{"formula": "amorphous In-Zn oxide (In:Zn = 1:2)", "case": "O atom (bonded to 2 In and 2 Zn; 2.71 Å from the defect) at an O vacancy holding two H (charge 0; as two H on metals; the missing O was bonded to 1 In and 3 Zn; nearest metals Zn at 1.9 Å, Zn at 2.0 Å, In at 2.1 Å, Zn at 2.7 Å and Zn at 2.9 Å)", "xc": "r2SCAN meta-GGA", "remark": "such values missed their lab check; a learned potential made the glass", "nuclear quadrupole coupling constant C_Q of ¹⁷O [MHz]": -3.03, "ηQ": 0.52}
{"formula": "amorphous oxide with a metal composition of In:Ga:Zn = 1:4:1", "case": "O atom (bonded to 3 Ga; 2.67 Å from the defect) at an O vacancy (charge +2; the missing O was bonded to 1 In, 2 Ga and 1 Zn; nearest metals Ga at 1.9 Å, Zn at 2.2 Å, In at 2.3 Å, Ga at 2.4 Å and Ga at 3.5 Å)", "xc": "LAK on r2SCAN geometries", "remark": "such values missed their lab check; a learned potential made the glass; includes a lasting rearrangement of the glass", "nuclear quadrupole coupling constant C_Q of ¹⁷O [MHz]": 4.54}
{"formula": "amorphous oxide with a metal composition of In:Ga:Zn = 2:3:1", "case": "O atom (bonded to 1 In, 1 Ga and 1 Zn; 4.00 Å from the defect) at interstitial H (charge +1; as a hydroxyl; nearest metals Ga at 2.4 Å, Ga at 2.6 Å, In at 2.7 Å, Ga at 2.8 Å and Ga at 3.0 Å)", "xc": "LAK on r2SCAN geometries", "remark": "such values missed their lab check; a learned potential made the glass", "nuclear quadrupole coupling constant C_Q of ¹⁷O [MHz]": 4.18}
{"formula": "amorphous InGaO_x (In/Ga = 1/2)", "case": "O atom (bonded to 2 In and 1 Ga at 1.84 to 2.18 Å), pristine structure from quench run 5", "xc": "r2SCAN meta-GGA", "remark": "such values missed their lab check; a learned potential made the glass", "nuclear quadrupole coupling constant C_Q of ¹⁷O [MHz]": 6.08, "ηQ": 0.43}
{"formula": "amorphous InGaO_x (In/Ga = 3/1)", "case": "O atom (bonded to 4 In; 3.62 Å from the defect) at an O vacancy holding one H (charge -1; as H on metal; the missing O was bonded to 4 In; nearest metals In at 1.7 Å, In at 2.3 Å, In at 2.4 Å, In at 2.7 Å and In at 3.2 Å)", "xc": "HSE06 on r2SCAN geometries", "remark": "such values missed their lab check; a learned potential made the glass; it may ionize in a larger cell; metals trap two of the electrons, and in HSE06 such forms are almost never as stable as charge +1", "nuclear quadrupole coupling constant C_Q of ¹⁷O [MHz]": 2.81}
{"formula": "amorphous In-Ga oxide (In:Ga = 1:5)", "case": "O atom (bonded to 1 In and 2 Ga; 3.74 Å from the defect) at an O vacancy (charge 0; the missing O was bonded to 3 Ga; nearest metals Ga at 1.5 Å, Ga at 1.5 Å, Ga at 3.4 Å, Ga at 3.7 Å and Ga at 3.7 Å)", "xc": "r2SCAN meta-GGA", "remark": "such values missed their lab check; a learned potential made the glass; includes a lasting rearrangement of the glass; the sign means little, as η is near 1", "nuclear quadrupole coupling constant C_Q of ¹⁷O [MHz]": 4.12, "ηQ": 0.92}
{"formula": "amorphous oxide with a metal composition of In:Ga:Zn = 1:1:4", "case": "O atom (bonded to 2 In and 2 Zn; 2.64 Å from the defect) at interstitial H (charge -1; as H on metal; nearest metals Zn at 1.6 Å, Zn at 1.7 Å, In at 2.9 Å, In at 2.9 Å and Zn at 3.0 Å)", "xc": "HSE06 on r2SCAN geometries", "remark": "such values missed their lab check; a learned potential made the glass; usually not the lowest form at this charge", "nuclear quadrupole coupling constant C_Q of ¹⁷O [MHz]": -1.71}
{"formula": "amorphous oxide with a metal composition of In:Ga:Zn = 2:1:2", "case": "O atom (bonded to 3 In and 1 Zn; 3.95 Å from the defect) at interstitial H (charge -1; as H on metal; nearest metals Zn at 1.6 Å, In at 1.9 Å, Ga at 3.4 Å, Zn at 3.5 Å and Zn at 3.5 Å)", "xc": "HSE06 on r2SCAN geometries", "remark": "such values missed their lab check; a learned potential made the glass; usually not the lowest form at this charge", "nuclear quadrupole coupling constant C_Q of ¹⁷O [MHz]": -2.72}
{"formula": "amorphous oxide with a metal composition of In:Ga:Zn = 3:1:1", "case": "O atom (bonded to 3 In; 2.77 Å from the defect) at interstitial H (charge +1; as a hydroxyl; nearest metals In at 2.3 Å, In at 2.6 Å, In at 2.7 Å, In at 2.9 Å and In at 3.3 Å)", "xc": "r2SCAN meta-GGA", "remark": "such values missed their lab check; a learned potential made the glass; includes a lasting rearrangement of the glass", "nuclear quadrupole coupling constant C_Q of ¹⁷O [MHz]": 5.55, "ηQ": 0.45}
{"formula": "amorphous oxide with a metal composition of In:Ga:Zn = 3:1:2", "case": "O atom (bonded to 1 In, 1 Ga and 1 Zn; 3.92 Å from the defect) at an O vacancy with one H 4.4 Å away (charge -1; as H on metal; the missing O was bonded to 3 In; the metals nearest to the vacant site are In at 1.5 Å, In at 2.2 Å, Ga at 2.5 Å, In at 2.7 Å and In at 3.5 Å)", "xc": "LAK on r2SCAN geometries", "remark": "such values missed their lab check; a learned potential made the glass; it may ionize in a larger cell; metals trap two of the electrons, and in HSE06 such forms are almost never as stable as charge +1; includes a lasting rearrangement of the glass", "nuclear quadrupole coupling constant C_Q of ¹⁷O [MHz]": 4.88}
{"formula": "amorphous GaZnO_x (Ga/Zn = 5/1)", "case": "O atom (bonded to 3 Ga and 1 Zn; 2.73 Å from the defect) at interstitial H (charge -1; as H on metal; nearest metals Ga at 1.7 Å, Ga at 1.9 Å, Ga at 2.7 Å, Ga at 3.3 Å and Ga at 3.4 Å)", "xc": "HSE06 on r2SCAN geometries", "remark": "such values missed their lab check; a learned potential made the glass; usually not the lowest form at this charge", "nuclear quadrupole coupling constant C_Q of ¹⁷O [MHz]": 3.54}
{"formula": "amorphous oxide with a metal composition of In:Ga:Zn = 4:1:1", "case": "O atom (bonded to 1 In and 2 Ga; 2.92 Å from the defect) at interstitial H (charge -1; as a hydroxyl; nearest metals In at 2.4 Å, Ga at 2.5 Å, In at 2.5 Å, In at 2.6 Å and Zn at 2.7 Å)", "xc": "r2SCAN meta-GGA", "remark": "such values missed their lab check; a learned potential made the glass; it may ionize in a larger cell; metals trap two of the electrons, and in HSE06 such forms are almost never as stable as charge +1; includes a lasting rearrangement of the glass", "nuclear quadrupole coupling constant C_Q of ¹⁷O [MHz]": 4.68, "ηQ": 0.43}
{"formula": "non-crystalline In2O3", "case": "O atom (bonded to 4 In; 3.56 Å from the defect) at interstitial H (charge -1; as a hydroxyl; nearest metals In at 2.6 Å, In at 2.7 Å, In at 2.8 Å, In at 3.5 Å and In at 3.6 Å)", "xc": "HSE06 on r2SCAN geometries", "remark": "such values missed their lab check; a learned potential made the glass; the structure isn't a minimum in HSE06; it may ionize in a larger cell; metals trap two of the electrons, and in HSE06 such forms are almost never as stable as charge +1; includes a lasting rearrangement of the glass", "nuclear quadrupole coupling constant C_Q of ¹⁷O [MHz]": 2.81}
{"formula": "amorphous In-Ga oxide (In:Ga = 2:1)", "case": "O atom (bonded to 2 In and 1 Ga; to 3 In and 1 Ga without the defect; 3.81 Å from the defect) at interstitial H (charge +1; as a hydroxyl; nearest metals Ga at 2.3 Å, In at 2.4 Å, Ga at 2.6 Å, In at 3.0 Å and In at 3.4 Å)", "xc": "HSE06 on r2SCAN geometries", "remark": "such values missed their lab check; a learned potential made the glass", "nuclear quadrupole coupling constant C_Q of ¹⁷O [MHz]": 3.83}
{"formula": "amorphous In-Ga-Zn oxide (In:Ga:Zn = 1:1:2)", "case": "O atom (bonded to 1 Ga and 3 Zn at 1.87 to 2.14 Å), defect-free, quenched sample 7", "xc": "HSE06 on r2SCAN geometries", "remark": "such values missed their lab check; a learned potential made the glass", "nuclear quadrupole coupling constant C_Q of ¹⁷O [MHz]": -2.34}
{"formula": "amorphous oxide with a metal composition of In:Ga:Zn = 10:1:1", "case": "O atom (bonded to 3 In and 1 Zn; 2.68 Å from the defect) at interstitial H (charge -1; as H on metal; nearest metals In at 1.9 Å, In at 2.2 Å, Ga at 2.9 Å, Zn at 2.9 Å and In at 3.1 Å)", "xc": "LAK on r2SCAN geometries", "remark": "such values missed their lab check; a learned potential made the glass; usually not the lowest form at this charge", "nuclear quadrupole coupling constant C_Q of ¹⁷O [MHz]": 3.43}
{"formula": "amorphous InZnO_x (In/Zn = 1/5)", "case": "O atom (bonded to 1 In and 3 Zn; 3.83 Å from the defect) at an O vacancy holding two H (charge +2; as one H on metal and a hydroxyl; the missing O was bonded to 4 Zn; nearest metals Zn at 1.9 Å, Zn at 2.0 Å, Zn at 2.2 Å, Zn at 2.4 Å and Zn at 2.7 Å)", "xc": "r2SCAN meta-GGA", "remark": "such values missed their lab check; a learned potential made the glass", "nuclear quadrupole coupling constant C_Q of ¹⁷O [MHz]": 2.66, "ηQ": 0.74}
{"formula": "amorphous In-Ga oxide (In:Ga = 1:1)", "case": "O atom (bonded to 1 In and 2 Ga at 1.82 to 2.09 Å), defect-free, quenched sample 6", "xc": "HSE06 on r2SCAN geometries", "remark": "such values missed their lab check; a learned potential made the glass", "nuclear quadrupole coupling constant C_Q of ¹⁷O [MHz]": 5.35}
{"formula": "amorphous In-Ga-Zn oxide (In:Ga:Zn = 1:3:6)", "case": "O atom (neighbours Ga at 1.89 Å (which has 4 O), Zn at 2.00 Å (4 O), In at 2.15 Å (5 O), Zn at 2.16 Å (3 O); 2.4 Å from the defect) at an O vacancy (charge 0; the missing O was bonded to 1 Ga and 3 Zn; nearest metals Zn at 1.5 Å, Ga at 2.2 Å, Zn at 2.4 Å, Zn at 2.6 Å and Ga at 3.1 Å)", "xc": "HSE06 on r2SCAN geometries", "remark": "such values missed their lab check; a learned potential made the glass; it may ionize in a larger cell", "nuclear quadrupole coupling constant C_Q of ¹⁷O [MHz]": -2.61, "ηQ": 0.72}
{"formula": "a-InGaZnO4 at a low density of 4.75 g/cm³", "case": "O atom (bonded to 1 In and 2 Ga; 3.68 Å from the defect) at an O vacancy holding one H (charge -1; as H on metal; the missing O was bonded to 3 In; nearest metals In at 1.7 Å, In at 1.7 Å, In at 2.2 Å, Zn at 3.1 Å and Zn at 3.3 Å)", "xc": "HSE06 on r2SCAN geometries", "remark": "such values missed their lab check; a learned potential made the glass; it may ionize in a larger cell; metals trap two of the electrons, and in HSE06 such forms are almost never as stable as charge +1", "nuclear quadrupole coupling constant C_Q of ¹⁷O [MHz]": 5.56}
{"formula": "amorphous InZnO_x (In/Zn = 2/1)", "case": "O atom (bonded to 3 In and 1 Zn; 3.04 Å from the defect) at an O vacancy holding one H (charge +1; as H on metal; the missing O was bonded to 3 In and 1 Zn; nearest metals In at 2.3 Å, In at 2.4 Å, In at 2.4 Å, Zn at 2.7 Å and In at 2.9 Å)", "xc": "HSE06 on r2SCAN geometries", "remark": "such values missed their lab check; a learned potential made the glass; the structure isn't a minimum in HSE06; includes a lasting rearrangement of the glass", "nuclear quadrupole coupling constant C_Q of ¹⁷O [MHz]": -1.47}
{"formula": "amorphous In-Zn oxide (In:Zn = 5:1)", "case": "O atom (bonded to 2 In and 1 Zn at 1.92 to 2.20 Å), defect-free, quenched sample 3", "xc": "r2SCAN meta-GGA", "remark": "such values missed their lab check; a learned potential made the glass", "nuclear quadrupole coupling constant C_Q of ¹⁷O [MHz]": 2.89, "ηQ": 0.60}
{"formula": "amorphous oxide with a metal composition of In:Ga:Zn = 5:1:6", "case": "O atom (bonded to 3 In and 1 Zn at 2.11 to 2.19 Å), pristine structure from quench run 5", "xc": "HSE06 on r2SCAN geometries", "remark": "such values missed their lab check; a learned potential made the glass; the sign means little, as η is near 1", "nuclear quadrupole coupling constant C_Q of ¹⁷O [MHz]": 2.32}
{"formula": "amorphous oxide with a metal composition of In:Ga:Zn = 1:2:1", "case": "O atom (bonded to 1 In, 1 Ga and 2 Zn; 3.84 Å from the defect) at interstitial H (charge +1; as a hydroxyl; nearest metals Ga at 2.5 Å, Ga at 2.5 Å, Zn at 2.9 Å, In at 3.0 Å and In at 3.9 Å)", "xc": "HSE06 on r2SCAN geometries", "remark": "such values missed their lab check; a learned potential made the glass; the sign means little, as η is near 1", "nuclear quadrupole coupling constant C_Q of ¹⁷O [MHz]": -3.64}